Computed values

trigonal Cu2Li (P-3m1, no. 164) was studied in PBEsol+D3(BJ), where its theoretical electronic band gap equals 0.00 eV.

Within PBE+D3(BJ), zinc-blende ZnS (F-43m, no. 216) is found to have a theoretical electronic band gap of 2.12 eV. Experimentally, it has a band gap of 3.68 eV (zincblende, 300 K).

Within LAK, monoclinic SnMgSi2O7 (C2, no. 5) (+2.25% shear strain between [001] and [010]) is found to have a theoretical electronic band gap of 4.13 eV.

Within AM05, monoclinic VNaPO5 (C2/c, no. 15) (spins ferromagnetic) is found to have a theoretical electronic band gap of 0.00 eV.